DFT results

- SiO2(101) surface (α-cristobalite) bearing 4.9 OH/nm² as single silanols, reaction O-Hf(C5H5)(NMe2)(OH)* + H2O → O-Hf(C5H5)(OH)2* + HNMe2 (co-reactant's ligand exchange; following O-H* + HfCp(NMe2)3 → O-Hf(C5H5)(NMe2)2* + HNMe2 and then O-Hf(C5H5)(NMe2)2* + H2O → O-Hf(C5H5)(NMe2)(OH)* + HNMe2; the grafted Hf is bonded to one O of the surface), 1.63 nm² cell: r²SCAN+rVV10 (remark: not checked against measurements) adsorption energy prior to reaction, negative for binding -0.77 eV, energy of the separated products relative to the separated reactants -0.58 eV, reaction energy excluding product desorption (separated reactants to adsorbed products) -1.42 eV, E_des (product) 0.84 eV
- Si(111):H with one H per top Si, etch step H(g) → H (on the site's own Si), with the surface's Si-Si (the named bond) parted, which frees SiH2(OH)2 (the first reaction of H• near the Si-Si back bond of (*Si)SiH(OH)2), 1.15 nm² cell: HSE06-D3(BJ)//r²SCAN+rVV10 with a CCSD(T) cluster correction (remark: not checked against measurements) pre-reaction adsorption energy, negative for a bound state 0.10 eV
- hydroxylated m-HfO2(-111) (2.3 terminal OH nm⁻², 2.3 bridging OH nm⁻²), reaction O-H* + Ru(EtCp)(dmpd) → O-Ru(EtCp)* + Hdmpd (first ligand exchange; dmpd = 2,4-dimethylpentadienyl), 1.31 nm² cell: r²SCAN+rVV10 (remark: not checked against measurements) adsorption energy prior to reaction, negative for binding -1.11 eV, energy of the separated products relative to the separated reactants 1.23 eV, reaction energy at the most stable site found, from separated reactants to separated products 0.11 eV, reaction energy excluding product desorption (separated reactants to adsorbed products) -0.55 eV, E_des (product) 1.78 eV
- hydroxylated α-Al2O3(0001), with 15.3 bridging OH per nm², reaction O-H* + SiHCl3 → O-SiHCl2* + HCl (first ligand exchange), 1.37 nm² cell: r²SCAN+rVV10 (remark: not checked against measurements) adsorption energy prior to reaction, negative for binding -0.45 eV, energy of the separated products relative to the separated reactants -0.26 eV, reaction energy at the most stable site found, from separated reactants to separated products -0.51 eV